First-principles data

HSE06 gives a ZnCa$_3$O$_4$(111) slab [P4/mmm] (top layer CaO, then ZnO, from the bulk band edges) an ionization energy of 4.82 eV. HSE06 predicts that O vacancy in hexagonal Y2O2S [P-3m1] has a (2+/+) charge transition level above the VBM of 2.09 eV, a (2+/+) charge transition level below the CBM of 2.05 eV, a (+/0) charge transition level above the VBM of 2.88 eV, a donor ionization energy (+/0) of 1.26 eV, an acceptor ionization energy (0/-) of 4.02 eV and a (0/-) charge transition level below the CBM of 0.12 eV. HSE06 predicts that Al at a substitutional site neighboring N at a substitutional site in diamond-cubic germanium has a metastable acceptor ionization energy (0/-) of 0.56 eV, a metastable (0/-) charge transition level below the CBM of 0.19 eV, a metastable (-/2-) charge transition level above the VBM of 0.51 eV and a metastable (-/2-) charge transition level below the CBM of 0.24 eV. HSE06 predicts that an O self-interstitial in calcium tetraborate [Pmn2$_1$] has a (+/0) charge transition level above the VBM of 1.29 eV, a donor ionization energy (+/0) of 7.30 eV, an acceptor ionization energy (0/-) of 4.28 eV, a (0/-) charge transition level below the CBM of 4.30 eV, a (-/2-) charge transition level above the VBM of 4.37 eV and a (-/2-) charge transition level below the CBM of 4.22 eV. HSE06 predicts that the (01-12) surface of Ba3Lu4O9 [R32] (ending in O over Ba, from the bulk band edges) has an electron affinity (EA) of 0.25 eV. r2SCAN+rVV10 predicts that InScCl$_6$ [C2] has a vertical distance between the top and bottom atoms of a layer of 2.87 Å, a center-to-center distance between adjacent layers in the bulk of 5.91 Å and a d$_{min}$ (interlayer, atom to atom) of 3.66 Å. r2SCAN predicts that a substitutional B impurity at the Ga site neighboring a substitutional B impurity at the Ga site in zinc-blende gallium monoarsenide [F$\bar{4}$3m] has an E$_b$ for B$_{Ga}$ (q = 0) + B$_{Ga}$ (q = 0) -> (B$_{Ga}$–B$_{Ga}$) (q = 0) (> 0 is attractive) of -0.13 eV. r2SCAN predicts that a ZnTm(110) slab [Pm$\bar{3}$m] (top layer ZnTm, then ZnTm) has a change in distance of the outermost Zn atoms from the slab midplane on relaxation of -0.09 Å and a change in distance of the outermost Tm atoms from the slab midplane on relaxation of -0.01 Å. r2SCAN with HSE06 band edges gives Ta on Al's site in AlTaO4 [Pbcn] a spectral width of the emission at T = 300 K (h⁺ capture, initial q = +1) of 0.72 eV. r2SCAN gives the Cu–Zn exchange defect in ZnCu$_2$O$_4$ [Fd$\bar{3}$m] (charge: 0) a site-exchange energy for two neighboring atoms of 1.35 eV. DD-RSH-CAM gives a substitutional As impurity at the S site in zirconium trisulphide [Cmcm] (at (x, y, z) = (0.2, 0.91, 0.25), Wyckoff 8g) a (3+/2+) charge transition level above the VBM of 0.41 eV, a (3+/2+) charge transition level below the CBM of 1.70 eV, a (2+/+) charge transition level above the VBM of 0.52 eV, a (2+/+) charge transition level below the CBM of 1.58 eV, a (+/0) charge transition level above the VBM of 0.98 eV and a donor ionization energy (+/0) of 1.12 eV. r2SCAN gives the (20-1) surface of (NH4)3Ga2(PO4)3 [C2/c] (ending in O over O, O and 3 H, from the bulk band edges) an electron affinity (EA) of 2.69 eV.